Calculated properties

Compound	Space group	System	Theory	Remark	Result
PdCo	P-6m2, hexagonal	Al_{Co} (next to 9 Co and 3 Pd), dopant: Al, 25%	PBEsol+DMFT	-	largest long-lived d-shell local moment in the paramagnetic state 1.817 μB; maximum short-time (τ = 0) d-shell moment 1.974 μB
NiRh5Ir4	P4/mmm, tetragonal	(110) slab, slab thickness = 3.8 Å	PBEsol+DMFT	-	largest long-lived d-shell local moment in the paramagnetic state 0.350 μB; maximum short-time (τ = 0) d-shell moment 1.315 μB; quasiparticle mass renormalisation 1.253
NiCrP	Pnma, orthorhombic	-	PBEsol+DMFT	not the ground state	largest long-lived d-shell local moment in the paramagnetic state 1.526 μB; maximum short-time (τ = 0) d-shell moment 2.462 μB; quasiparticle mass renormalisation 2.817
cubic Al3Ti	-	-	PBEsol+DMFT	-	largest long-lived d-shell local moment in the paramagnetic state 0.162 μB; maximum short-time (τ = 0) d-shell moment 1.655 μB
NbZr4N4	I4/m, tetragonal	(100) slab, slab thickness = 3.5 Å	PBEsol+DMFT	-	largest long-lived d-shell local moment in the paramagnetic state 1.067 μB; maximum short-time (τ = 0) d-shell moment 1.977 μB
Ga3Fe	P42/mnm, tetragonal	-	PBEsol+DMFT	-	largest long-lived d-shell local moment in the paramagnetic state 0.078 μB; maximum short-time (τ = 0) d-shell moment 1.638 μB
Fe3GaGe2	P6/mmm	neutral Ge vacancy, 36-atom cell	PBEsol+DMFT	-	largest long-lived d-shell local moment in the paramagnetic state 1.578 μB; maximum short-time (τ = 0) d-shell moment 2.208 μB
CaCuO2	P4/mmm	-	PBEsol+DMFT	-	largest long-lived d-shell local moment in the paramagnetic state 0.222 μB; maximum short-time (τ = 0) d-shell moment 0.788 μB
chalcopyrite InAgTe2	-	Co_{Ag}, sublattice concentration 1/8	PBEsol+DMFT	-	largest long-lived d-shell local moment in the paramagnetic state 1.931 μB; maximum short-time (τ = 0) d-shell moment 1.994 μB
NbAgSe3	Cmcm, orthorhombic	-	PBEsol+DMFT	-	largest long-lived d-shell local moment in the paramagnetic state 0.000 μB; maximum short-time (τ = 0) d-shell moment 1.676 μB; quasiparticle mass renormalisation 1.045
Zr3O	P6322, hexagonal	Co_{Zr}, sublattice concentration 1/18	PBEsol+DMFT	-	largest long-lived d-shell local moment in the paramagnetic state 0.967 μB; maximum short-time (τ = 0) d-shell moment 1.659 μB
Co9Ir	P-6m2, hexagonal	Ni_{Co} (site 4 of 5), dopant: Ni, 11.1%	PBEsol+DMFT	-	largest long-lived d-shell local moment in the paramagnetic state 0.841 μB; maximum short-time (τ = 0) d-shell moment 1.633 μB
GaInCo2Ir2Hf2	P-4m2, tetragonal	Pb_{In}, sublattice concentration 1/4	PBEsol+DMFT	-	largest long-lived d-shell local moment in the paramagnetic state 0.859 μB; maximum short-time (τ = 0) d-shell moment 1.565 μB
SnRhCoSc	Pmmm, orthorhombic	-	PBEsol+DMFT	-	largest long-lived d-shell local moment in the paramagnetic state 0.475 μB; maximum short-time (τ = 0) d-shell moment 1.446 μB
Cu4NiCo3	P3m1, trigonal	-	PBEsol+DMFT	-	largest long-lived d-shell local moment in the paramagnetic state 1.057 μB; maximum short-time (τ = 0) d-shell moment 1.692 μB
Co3Fe2Ge	P-3m1, trigonal	(10-10) slab, slab thickness = 6.9 Å	PBEsol+DMFT	-	largest long-lived d-shell local moment in the paramagnetic state 2.776 μB; maximum short-time (τ = 0) d-shell moment 2.918 μB
A15 AlV3	-	-	PBEsol+DMFT	-	largest long-lived d-shell local moment in the paramagnetic state 0.472 μB; maximum short-time (τ = 0) d-shell moment 1.948 μB
V	Im-3m, cubic	Pt_{V}, dopant: Pt, 12.5%	PBEsol+DMFT	-	largest long-lived d-shell local moment in the paramagnetic state 0.223 μB; maximum short-time (τ = 0) d-shell moment 1.913 μB
HfTi2CrC4	P-1	-	PBEsol+DMFT	-	largest long-lived d-shell local moment in the paramagnetic state 0.839 μB; maximum short-time (τ = 0) d-shell moment 2.053 μB
Ta2NbW5	P2/m	Hf substituting for Ta (next to 2 Nb, 2 Ta and 4 W), 25% Hf	PBEsol+DMFT	-	largest long-lived d-shell local moment in the paramagnetic state 0.080 μB; maximum short-time (τ = 0) d-shell moment 1.714 μB
Heusler AlCo2Nb	Fm-3m, cubic	neutral V_{Nb}, periodic cell with 32 atoms	PBEsol+DMFT	-	largest long-lived d-shell local moment in the paramagnetic state 0.547 μB; maximum short-time (τ = 0) d-shell moment 1.705 μB
LiVSi2O6	C2/c	-	PBEsol+DMFT	-	largest long-lived d-shell local moment in the paramagnetic state 1.968 μB; maximum short-time (τ = 0) d-shell moment 2.147 μB
GaFeMn2	Fm-3m, cubic	(110) slab, slab thickness = 8.2 Å	PBEsol+DMFT	-	largest long-lived d-shell local moment in the paramagnetic state 3.366 μB; maximum short-time (τ = 0) d-shell moment 3.555 μB
CrBr2	P42/mnm, tetragonal	(001) slab, slab thickness = 9.4 Å	PBEsol+DMFT	-	largest long-lived d-shell local moment in the paramagnetic state 4.041 μB; maximum short-time (τ = 0) d-shell moment 4.101 μB